Simulation summary

InGaZnO<sub>4</sub> (P2/m), Al<sub>Ga</sub>–Si<sub>Ga</sub>, row-ordered Ga/Zn, charge state +1
functional: r2SCAN meta-GGA
remark: such values missed their lab check, which had only other elements
initial-state Zn 2p core-level binding-energy shift relative to the perfect crystal (single atom 2.8 Å from the defect center, lower value of the 2 inequivalent sites at that distance): 0.24 eV
Zn 2p BE(defective) − BE(pristine), initial state only, 2-atom mean for the higher-valued of 2 kinds of site at 2.8 Å from the defect centre: 0.44 eV
ΔE<sub>B</sub>(Zn 2p) w.r.t. perfect bulk (initial-state approx., 1 atom, 2.9 Å from defect center): 0.26 eV
average initial-state Ga 2p core-level shift (CLS, binding-energy scale) from pristine bulk for 2 atoms in the shell 3.6 Å from the defect center, lower in value of the shell's 2 environments: 0.38 eV
Ga 2p BE(defective) − BE(pristine), initial state only, 2-atom mean for the higher-valued of 2 kinds of site at 3.6 Å from the defect centre: 0.54 eV
initial-state E<sub>B</sub>(defective) − E<sub>B</sub>(pristine) for Zn 2p, averaged over 2 atoms 4.3 Å from the defect center: 0.49 eV

Cl on O's site in amorphous In-Ga-Zn oxide (In:Ga:Zn = 5:1:3), charge +1, as a chloride ion, with Cl bonded to Zn at 2.55 Å, In at 2.61 Å, In at 2.69 Å, In at 2.73 Å
functional: r2SCAN meta-GGA
remark: a learned potential made the glass
ω<sub>max</sub> of the defect (harmonic, host fixed): 259 cm⁻¹
AIM charge q(Cl) of that atom: -0.68 e

the gas-phase dissociative ionization e⁻ + MoCl5(OMe2) → MoCl4(OMe2) + Cl⁺ + 2 e⁻
functional: B2GP-PLYP-D3(BJ)//ωB97X-D3(BJ)
remark: not checked against measurements
thermochemical threshold at 0 K: 14.84 eV

gaseous Sn(allyl)2⁺, doublet, rearranged, cation of: bis(allyl)tin
functional: ωB97X-D3(BJ)
shortest tin–carbon distance: 2.314 Å

single W adatom on one layer of pseudomorphic Nb on Ta(110)
functional: transition-state theory on r2SCAN+rVV10
remark: not checked against measurements; the added element's arrangement is assumed
hopping rate per path in the easiest direction at 25 °C: 360 s⁻¹
hopping rate per path in the easiest direction at 100 °C: 31000 s⁻¹
hopping rate per path in the easiest direction at 250 °C: 5e+06 s⁻¹
hopping rate per path in the easiest direction at 400 °C: 8.4e+07 s⁻¹

*MoI<sub>3</sub> → *MoI<sub>2</sub> + *I on Mo<sub>3</sub>Si(110) (Si-terminated)
functional: harmonic transition-state theory on optB88-vdW//rev-vdW-DF2
remark: the same calculation in rev-vdW-DF2 missed its lab check on barriers
lg(k<sub>fwd</sub>/s⁻¹) at 200 °C: 9.8
lg(k<sub>fwd</sub>/s⁻¹) at 300 °C: 10.2
lg(k<sub>fwd</sub>/s⁻¹) at 400 °C: 10.5
log10(k<sub>rev</sub>/s⁻¹) at 300 °C, per site at unit coverages: 11.2

aqueous reaction in which water, with the help of ethane-1,2-diamine, splits the Si–O bond of Si(CH<sub>3</sub>)<sub>3</sub>–OSiH<sub>3</sub> (a cluster model of a low-dielectric-constant organosilicate), 3 additional explicit water molecules, 1 M etchant, associative mechanism
functional: B3LYP-D4/C-PCM
remark: this method missed its lab check
Gibbs free energy increase at 25 °C between the two points that define the ωB97M-V barrier: 93.0 kJ mol⁻¹

monoclinic HfO<sub>2</sub> (P2<sub>1</sub>/c), Au<sub>Hf</sub>, total magnetic moment 1 μB for q = +2 and 0 μB for q = +1
functional: HSE06 hybrid DFT
remark: the host itself traps this carrier about as well
double donor level (+2/+1) above E<sub>v</sub>: 0.26 eV
double donor level (+2/+1) below E<sub>c</sub>: 5.46 eV

dissociation of gaseous SnH<sub>3</sub>(OH) into SnH<sub>3</sub> and OH
functional: PBE0-D3(BJ)//ωB97X-D3(BJ)
remark: not checked against measurements
dissociation energy at 0 K: 3.70 eV

adsorbed CH<sub>4</sub> on clean GaAs(110), molecular adsorption, coverage 0.74 nm⁻²
functional: r2SCAN+rVV10
smallest interatomic distance between non-bonded adsorbate C and surface Ga atoms: 3.20 Å
maximum adsorption-induced C–H bond length change: 0.005 Å

molybdenum (110) surface with adsorbed N(CH<sub>3</sub>)<sub>3</sub>, in-plane cell area 1.12 nm²
functional: optB88-vdW//rev-vdW-DF2
coverage-averaged adsorption energy at 0.9/nm², per adsorbate, negative when stable: -1.24 eV
coverage-averaged adsorption energy at 1.8/nm², per adsorbate, negative when stable: -1.17 eV
coverage-averaged adsorption energy at 2.7/nm², per adsorbate, negative when stable: -1.03 eV
coverage-averaged adsorption energy at 3.6/nm², per adsorbate, negative when stable: -0.87 eV

decomposition of chemisorbed or physisorbed AlClI to surface-bound AlI and Cl on Al/Sc-terminated Al<sub>3</sub>Sc(111)
functional: harmonic transition-state theory on optB88-vdW//rev-vdW-DF2
remark: the same calculation in rev-vdW-DF2 missed its lab check on barriers
lg(k<sub>fwd</sub>/s⁻¹) at 200 °C: 10.2
lg(k<sub>fwd</sub>/s⁻¹) at 300 °C: 10.6
lg(k<sub>fwd</sub>/s⁻¹) at 400 °C: 10.9
log10(k<sub>rev</sub>/s⁻¹) at 300 °C, per site at unit coverages: 10.5

tetragonal ZrO<sub>2</sub> (P42/nmc) whose cation sites are 6.25% Gd and 3.12% Si and whose O sites are 1.56% vacant for charge compensation, fully relaxed Zr<sub>29</sub>Gd<sub>2</sub>SiO<sub>63</sub> supercell, one special quasi-random structure
functional: r2SCAN+rVV10
average QTAIM atomic charge of Gd: 2.23 e
average QTAIM atomic charge of Zr: 2.69 e
average QTAIM atomic charge of Si: 3.30 e
average QTAIM atomic charge of O: -1.36 e

α-quartz SiO2 (P3221), interstitial H next to interstitial O, net spin 1 μB at charge 0 and 0 μB at charge -1, in a metastable form at charge 0
functional: HISS
remark: such values missed their lab check
vertical PL energy, conduction band electron captured by the defect at q = 0: 2.46 eV
Franck-Condon photoionization energy for electron release from charge -1: 7.82 eV
vertical emission energy for recombination of a valence band hole with the defect in charge state -1: 1.15 eV
vertical hole photoionization energy of the defect in charge state 0: 6.51 eV

amorphous Si3N4 with 4.3 NH2 and 4.3 NH per nm², reaction N-H* + HfCl4 → N-HfCl3* + HCl at a full inhibitor layer of butyltrihydroxysilane (bound by Si(nBu)(OH)3 + NH2* → SiC4H11O3* + NH3; 3.4 per nm²), 1.16 nm² cell, gas at 10 Pa
functional: transition-state theory on r2SCAN+rVV10
remark: not checked against measurements; an unconfirmed saddle; its edge-sharing tetrahedra may be unusually reactive; one patch of a glass that a learned potential made; the slab has a lower form; with estimated vibrations
log10(A / s⁻¹) for the reaction from the adsorbed state at 250 °C: 13.1
log10 of the first-order rate constant for reaction of the adsorbed species, in s⁻¹, at 250 °C: -8.9

the gas-phase dissociative electron attachment e⁻ + CH2FCF3 → CF3CH2 + F⁻, parent molecule: 1,1,1,2-tetrafluoroethane
functional: PBE0-D3(BJ)//ωB97X-D3(BJ)
remark: not checked against measurements
thermochemical threshold at 0 K: 1.36 eV

the gas-phase dissociation MoCp2⁻ → MoCp + Cp⁻
functional: ωB97M-V//ωB97X-D3(BJ)
remark: not checked against measurements
E<sub>diss</sub> at 0 K: 4.10 eV

model native oxide of W: a-WO<sub>3</sub>, 4.1 OH nm⁻², reaction O-H* + Mo(NtBu)2(NMe2)2 → O-Mo(NtBu)2(NMe2)* + HNMe2 (Mo(NtBu)2(NMe2)2 = bis(tert-butylimido)bis(dimethylamido)molybdenum), A = 1.46 nm² per cell
functional: rev-vdW-DF2//r2SCAN+rVV10
remark: not checked against measurements; a structure isn't fully relaxed; one patch of a glass that a learned potential made; other bonds change too; the product isn't quite the equation's
adsorbed-product state energy with respect to the isolated reactants: -2.81 eV

Rh in place of one Ru atom 1.3 Å below the Al-terminated RuAl(100) surface
functional: r2SCAN+rVV10 on rescaled rev-vdW-DF2 geometries
remark: the same calculation in rev-vdW-DF2 missed its lab check on pure metals
ΔE<sub>sub</sub> (Rh from Rh(s), Ru to Ru(s)): -0.91 eV
seg. energy (ref. like site at depth 4.3 Å, negative favors this site): 0.19 eV

H transfer from adsorbed CH<sub>2</sub>CHC to the Ni/Si-terminated NiSi(010) surface (unit cell with b < a < c) to give CHCHC* and H*
functional: harmonic transition-state theory on r2SCAN+rVV10//rev-vdW-DF2
remark: the same calculation in rev-vdW-DF2 missed its lab check on barriers
lg(k<sub>fwd</sub>/s⁻¹) at 200 °C: 0.1
lg(k<sub>fwd</sub>/s⁻¹) at 300 °C: 2.4
lg(k<sub>fwd</sub>/s⁻¹) at 400 °C: 4.0
log10(k<sub>rev</sub>/s⁻¹) at 300 °C, per site at unit coverages: 2.2

bare AlN(10-10), etch step *AlBr + HBr(g) → *AlBr-Br + H (on 1 N) (HBr splitting its H-Br bond; once the site has reacted with 1 HBr), 0.93 nm² cell
functional: r2SCAN+rVV10
zero-point correction to the activation barrier (from an intermediate): -0.01 eV
ΔE<sub>ZPE</sub> of the transition state vs. separated reactants: 0.02 eV
zero-point energy term in the adsorption energy of the pre-reaction complex: 0.01 eV

wurtzite AlN with Zn on 16.7% of the cation sites and Si on 16.7% of the cation sites, (0001) film at -1% biaxial strain, one quasi-random Al32Zn8Si8N48 cell
functional: DFT-LDA
remark: not checked against measurements
v<sub>L</sub> along c at constant D: 10.40 km s⁻¹

amorphous phase of In-Ga-Zn-O with 1:3:6 cation stoichiometry, Ga atom (neighbours O at 1.85, 1.88 and 1.96 Å; H at 1.55 Å; nearest metal Zn at 2.75 Å; 1.55 Å from the defect) at an O vacancy holding two H (charge 0; as two H on metals; the missing O was bonded to 1 Ga and 3 Zn; nearest metals Zn at 2.0 Å, Zn at 2.1 Å, Ga at 2.6 Å, Zn at 2.8 Å and Zn at 3.3 Å)
functional: HSE06 ΔSCF on r2SCAN geometries
remark: not checked against measurements; a learned potential made the glass
Ga 2p core-level binding energy shift relative to the Ga average in the defect-free film: 0.52 eV

Al in place of one Ni atom 4.2 Å below the Al/Ni-terminated NiAl(110) surface
functional: rev-vdW-DF2
Al height above the topmost atoms of the clean surface: -4.08 Å
shift of Al from its lattice site: 0.07 Å
distance d(Al–Al) to the nearest Al: 2.59 Å
shortest d(Al–Ni): 2.73 Å
net charge on aluminum (Bader partitioning): 0.11 e
maximum atomic displacement d<sub>max</sub> in the host: 0.19 Å

gaseous SiH2(iPr), name: dihydrido(isopropyl)silicon
functional: B2GP-PLYP-D3(BJ)//ωB97X-D3(BJ)
remark: not checked against measurements
vertical ionisation energy (VIE): 7.95 eV
adiabatic IP: 6.94 eV
E(neutral) − E(anion) with both at the neutral equilibrium geometry: 0.62 eV
anion VDE: 1.63 eV

Mn_Cu at the metastable Σ5 (310)[001] STGB in θ-CuAl<sub>2</sub>, 0.91 nm² per solute atom
functional: RPBE
remark: not checked against measurements
solute-induced change in the work of separation per solute atom in the Rice-Wang model, lowest-energy site on either fracture surface (negative = embrittling): 0.44 eV

amorphous phase of In-Ga-Zn-O with 5:1:6 cation stoichiometry, Ga atom (bonded to 4 O; 3.73 Å from the defect) at interstitial H (charge -1; as H on metal; nearest metals Zn at 1.6 Å, In at 2.0 Å, Zn at 3.0 Å, Ga at 3.1 Å and Zn at 3.2 Å)
functional: HSE06 on r2SCAN geometries
remark: such values missed their lab check; a learned potential made the glass; usually not the lowest form at this charge
NQCC C_Q for Ga-71: 23.4 MHz

gaseous Rh(Me-amd)(CO), name: carbonyl(N,N'-dimethylacetamidinato)rhodium
functional: B2GP-PLYP-D3(BJ)//ωB97X-D3(BJ)
remark: not checked against measurements
adiabatic IP: 6.96 eV
E(neutral) − E(anion) with both at the neutral equilibrium geometry: 0.76 eV
electron affinity E(optimized neutral) − E(optimized anion): 1.28 eV

amorphous In-Zn-O with In:Zn = 1:3, O atom (bonded to 1 In and 3 Zn; 2.74 Å from the defect) at an O vacancy holding one H (charge +1; as H on metal; the missing O was bonded to 1 In and 3 Zn; nearest metals In at 1.9 Å, Zn at 2.0 Å, Zn at 2.0 Å, Zn at 2.3 Å and Zn at 3.4 Å)
functional: r2SCAN meta-GGA
remark: not checked against measurements; a learned potential made the glass; includes a lasting rearrangement of the glass; without the cell's charged background, about 0.2 eV higher per unit of positive charge; with the core hole its sign may differ
initial-state contribution to the O 1s binding energy shift from the average over O atoms in the defect-free film: -0.01 eV
initial-state O 1s core-level binding energy shift relative to the same atom in the defect-free structure: 0.01 eV

Si(100)-(2×1) with the dangling bond of every dimer atom saturated by one Cl, C atom (in C11H13Hf; bonded to H, 2 C and Hf; one of 10 alike) of reacted HfCp2Me2 (split into C11H13ClHf (with Cl from the slab, with no bond to the surface) and CH3 (on Si)), adsorption density 0.85 nm⁻²
functional: HSE06 ΔSCF on r2SCAN+rVV10 geometries
remark: its lab check passed, but had no case like this; other products may be lower
binding energy E<sub>b</sub> of the carbon 1s level with respect to the vacuum level of the surface without adsorbates (calibrated to one measured line): 289.83 eV

dissociation of adsorbed HCHO into adsorbed HCO and H on F-precovered Ir(111) (13.6 F atoms per nm²), in-plane cell area 1.03 nm²
functional: rev-vdW-DF2
transition-state C–H bond length for the bond being broken: 1.24 Å
transition-state imaginary-mode wavenumber with immobile slab atoms, sign dropped: 213 cm⁻¹
net charge on the adsorbate at the saddle point (Bader partitioning): 0.22 e
zero-point energy correction to the forward activation energy: -0.09 eV

gas-phase dissociative electron attachment e⁻ + GaMe2(NHMe) → GaMe2 + NHMe⁻
functional: PBE0-D3(BJ)//ωB97X-D3(BJ)
remark: not checked against measurements
thermochemical threshold at 0 K: 3.25 eV